{"compound": "orthorhombic Ba2SrTi3O9", "space_group": "Amm2, No. 38", "system": "under uniaxial strain of -0.75% in the [100] direction", "method": "MACE-MPA-0 (machine-learned potential)", "cell volume per atom [Å³/atom]": 13}
{"compound": "rhombohedral MgZnNBr", "space_group": "R3m, No. 160", "system": "at p = 0.5 GPa", "method": "MACE-MPA-0+D3(BJ) (machine-learned potential)", "cell volume per atom [Å³/atom]": 14}
{"compound": "monoclinic CdSn5S6", "space_group": "Pm, No. 6", "system": "(010) in-plane biaxial strain of -0.75%", "method": "r2SCAN+rVV10", "cell volume per atom [Å³/atom]": 23}
{"compound": "VWO5", "space_group": "I4mm", "method": "LDA", "density of states N(E) averaged over approximately EF ± 0.2 eV [states/eV per atom]": 0.295}
{"compound": "La2Ir2Ga3Sb3", "space_group": "Cm", "system": "+1% biaxial strain in the (001) plane", "method": "PET-MAD-S 1.6 (machine-learned potential)", "E_strained − E_unstrained [meV per atom]": 1.876, "⟨σ∥⟩ (tension positive) [GPa]": 1.259}
{"compound": "trigonal HgCd2S2Se", "space_group": "P3m1, No. 156", "system": "(0001) in-plane biaxial strain of -1.6%", "method": "PBEsol", "lattice strain perpendicular to the (0001) planes [%]": 1.480}
{"compound": "monoclinic SnGeSi2O8", "space_group": "P2/m, No. 10", "system": "under uniaxial strain of +3% in the [010] direction, other dimensions fixed", "method": "SevenNet-0 (machine-learned potential)", "E_strained − E_unstrained [meV per atom]": 12.58, "uniaxial normal stress (compression negative) [GPa]": 13.40}
{"compound": "chalcopyrite AgInSe2", "system": "(001) in-plane biaxial strain of -2%", "method": "PBEsol", "E_strained − E_unstrained [meV per atom]": 2.955, "⟨σ∥⟩ (tension positive) [GPa]": -0.862}
{"compound": "tetragonal Sr2HfSnO6", "space_group": "I4/m, No. 87", "method": "TPSS", "formation energy from the elements [eV/atom]": -2.9}
{"compound": "tetragonal Al2Pb", "space_group": "I4/mmm, No. 139", "method": "PET-OMAD-S (machine-learned potential)", "remark": "doubtful: it relaxed to a cell whose proportions differ from the given one's by over 8%", "elastic modulus C44 [GPa]": 11.86, "νH": 0.409, "longitudinal wave velocity of the polycrystalline aggregate [km s⁻¹]": 3.216, "polycrystalline transverse sound velocity [km s⁻¹]": 1.261, "θD from the mean sound velocity [K]": 152.5}
{"compound": "monoclinic TaNb3N4", "space_group": "C2, No. 5", "system": "strained +0.75% in shear between [100] and [001]", "method": "rVV10", "remark": "doubtful: the k-points may have missed a band edge, or a crossing of bands", "hole effective mass (harmonic mean over directions) [m0]": 0.828}
{"compound": "TiNiSi4", "space_group": "Amm2", "method": "r2SCAN", "density of states N(E) averaged over approximately EF ± 0.2 eV [states/eV per atom]": 0.518}
{"compound": "monoclinic AgBiO2", "space_group": "C2/m, No. 12", "method": "AM05", "hole effective mass (harmonic mean over directions) [m0]": 1.431}
{"compound": "PtCoGe2", "space_group": "Pmc21", "method": "SevenNet-l3i5 (machine-learned potential)", "cell volume per atom [Å³/atom]": 15}
{"compound": "triclinic In2Ga4ScAlSe12", "space_group": "P1, No. 1", "method": "PBEsol0", "calculated electronic band gap [eV]": 1.9}
{"compound": "cubic NiSc", "space_group": "Pm-3m, No. 221", "system": "(001) in-plane biaxial strain of +1.5%", "method": "r2SCAN", "ρ_calc [g/cm3]": 5.426, "mean nearest-neighbour distance [Å]": 2.742, "smallest first-neighbour distance of scandium [Å]": 2.742, "d_max from Sc to its first coordination shell [Å]": 2.742, "lattice strain perpendicular to the (001) planes [%]": -1.556}
{"compound": "orthorhombic PtPdSi2", "space_group": "Pmn2_1, No. 31", "system": "under uniaxial strain of +0.5% in the [100] direction", "method": "PBEsol", "a-axis length [Å]": 3.577, "lattice constant b [Å]": 5.535, "cell length c [Å]": 5.954, "ρ_calc [g/cm3]": 10.08, "mean nearest-neighbour distance [Å]": 2.422, "smallest first-neighbour distance of platinum [Å]": 2.431}
{"compound": "orthorhombic Li2AgVO4", "space_group": "Pmn2_1, No. 31", "method": "PBE+U", "cell volume per atom [Å³/atom]": 12}
{"compound": "monoclinic HfWO5", "space_group": "Pm, No. 6", "method": "PBE0", "calculated direct band gap [eV]": 3.680}
{"compound": "orthorhombic Hf3TiO8", "space_group": "Cmmm, No. 65", "method": "r2SCAN", "electron effective mass [m0]": 1.51}
{"compound": "tetragonal Pd2Cu3", "space_group": "P4/mmm, No. 123", "system": "strained +2.25% in shear between [110] and [001]", "method": "LDA", "E_strained − E_unstrained [meV per atom]": 2.280, "shear stress [GPa]": 2.594}
{"compound": "trigonal SnSi2Ge3", "space_group": "P3m1, No. 156", "system": "under uniaxial strain of +2% in the [0001] direction, other dimensions fixed", "method": "PBEsol", "density of states N(E) averaged over approximately EF ± 0.2 eV [states/eV per atom]": 0.073, "E_strained − E_unstrained [meV per atom]": 4.071, "uniaxial normal stress (compression negative) [GPa]": 2.684}
{"compound": "Sr2TiSnO6", "space_group": "I4/m", "system": "+1.6% uniaxial strain along [100]", "method": "r2SCAN+rVV10", "cell volume per atom [Å³/atom]": 13}
{"compound": "monoclinic AlBN2", "space_group": "Cm, No. 8", "system": "(001) in-plane biaxial strain of -1%", "method": "PBE", "static relative permittivity": 11}